Computed values

At the PBEsol on rescaled r2SCAN geometries level, an unsupported 0.62-nm-thick nanosheet with (111) faces, made of cubic NiSi2 (Fm-3m, #225) (6 atomic layers, both faces Si-terminated and cut 0.78 Å above the next Ni layer, with 8 O atoms/nm² adsorbed in an ordered layer on the top face, 300 K, current along [10-1]) (remark: not checked against measurements) shows a ballistic conductance per unit width at E − EF = -0.2 eV of 2.97 G₀/nm, a ballistic conductance per unit width at E − EF = -0.1 eV of 3.08 G₀/nm, a ballistic conductance per unit width at E − EF = +0.1 eV of 4.04 G₀/nm and a ballistic conductance per unit width at E − EF = +0.2 eV of 5.89 G₀/nm.

According to binary-encounter-Bethe (BEB) theory on Hartree-Fock orbitals with an ωB97M-V threshold, gaseous RuH2(PF3)4 (name: dihydridotetrakis(trifluorophosphine)ruthenium) (remark: not checked against measurements; Hartree-Fock's electronic state may differ from DFT's) has a maximum total electron ionization cross section σ_max of 24.3 Å² and an electron ionization (EI) cross-section peak energy of 110 eV.

According to RPBE//rev-vdW-DF2, CH2C on the (111) surface of copper (remark: the same calculation in rev-vdW-DF2 missed its lab check) has an energy of formation from CH4(g) and H2(g) of 3.96 eV.

According to r2SCAN+rVV10, the reaction Si-F + HBr → Si-Br + HF of one molecule with one Si-F bond in amorphous Si36F8O68 representing fluorosilicate glass (SiOF) with 7 at.% F (at one 1.58 Å bond picked for a low product, with the attacked Si bonded to 1 F and 3 O, and the leaving F to 1 Si, before the molecule comes) (remark: the glass is a bond-switching model) has a net Bader charge of the silicon atom under attack of 3.28 e and a net Bader charge on the departing F of -0.84 e.

According to rev-vdW-DF2, a single W-for-Ni substitution in the outermost atomic layer of the Ni-terminated (100) facet of δ-Ni2Si (axes b < a < c) (remark: this method missed its lab check on pure metals; the clean slab may be magnetic; run without spin, though it may be magnetic) has a formation energy of substitutional W on the Ni site, referenced to solid W and ferromagnetic solid Ni of 2.56 eV.

At the DFT-r2SCAN level, S substituting for Ni at the coincidence interface of NiAl(110) with bcc Ta(110) (one solute atom per 0.70 nm², matched at 2:3 surface cells, rotated by 0°, Ta strained by 0.1% and 0.1%) (remark: not checked against measurements; an idealized interface, with no sites tried inside the Ta; the conductor would break within itself first) shows a free surface segregation energy, bulk NiAl substitutional site → NiAl fracture surface (negative when surface-bound) of -3.53 eV.

At the DFT (LDA) level, Sc/F co-doped SrHfO3 perovskite (1 Sc replacing Hf and 1 F replacing O per 8 f.u.) (lowest arrangement found, stress-free, space group P1, pseudocubic axes a ≤ b ≤ c, single domain at 0 K and fixed strain) (remark: not checked against measurements) shows a ΔD/(ε0 ΔE) along a between E = ±1 MV/cm of 27.0, a field-induced polarization along a at 1 MV/cm (stiffer sense) of 2.30 μC/cm2, an energy storage density (ESD) at 1 MV/cm in the stiffer of the ±a directions of 1.15 J/cm³, a field-induced polarization along a at 1 MV/cm (softer sense) of 2.31 μC/cm2 and an ESD at 1 MV/cm along a (softer bias polarity) of 1.15 J/cm³.

At the ωB97X-D3(BJ) level, an intermediate complex in the ligand exchange AlH(CH3)2 + AlI3 → Al(CH3)2I + AlHI2 in the gas phase (singlet, with both the old and the new bonds) shows an entropy change from the isolated reactants at 298 K and 1 bar of -171.3 J/(mol K), a bond length d_Al–Al of the additional intermolecular bond between the reactants of 2.84 Å, a Mayer BO of the additional intermolecular Al-Al bond between the reactants of 0.20 and a sum of Hirshfeld charges on the atoms of the first reactant of 0.01 e.

At the ωB97M-V/SMD//B3LYP-D4 level, H2O2 + Si(OH)2(GeH3)2 → Si(OH)2(OOH)(GeH3) + GeH4 (in water) (undissociated molecules at 1 mol/L in pure water, no explicit solvent) (remark: checked against only a few measurements) shows a reaction Gibbs energy ΔrG at 25 °C of -86.6 kJ mol⁻¹ and an electronic reaction energy of -83.5 kJ mol⁻¹.

At the PBE0-D3(BJ)/SMD//B3LYP-D4 level, the reaction in which H2O2 oxidises the Ge–Ge bond of the germanium model fragment GeF3-GeH3 in an aqueous medium (3 further explicit waters, etchant at 1 mol/L, multistep oxidation) (remark: this method missed its lab check; the vibrations don't confirm a saddle) shows a G_rel of TS2 (Ge–O forming, 2 × H transfer, 25 °C, zero at isolated reactants) of 66.0 kJ mol⁻¹.

At the r2SCAN-D4//PBE0-D3(BJ) level, the gas-phase reaction Te(OEt)2 + H2O → Te(OH)(OEt) + EtOH (remark: not checked against measurements; the barrier from the reactants' complex may be much higher) shows a ΔH^‡ at 298 K for one step, referenced to isolated reactants of 38.5 kJ mol⁻¹.

At the ωB97M-V//r2SCAN+rVV10 level, the reaction NH3(g) → NH2* + H* (dissociative adsorption; NH2 goes to the Si atom and H to the Ge atom) at the two atoms of one dimer (bare Si and bare Ge) on Si(001)-(2×1) with all other surface sites capped by H (2.36 nm² cell) (remark: r2SCAN+rVV10 missed its lab check on barriers) shows a ΔE‡ (from the adsorbed state) of 1.19 eV, an apparent activation energy (TS relative to the separated reactants) of -0.36 eV and a reverse activation barrier Ea(rev) of 1.85 eV.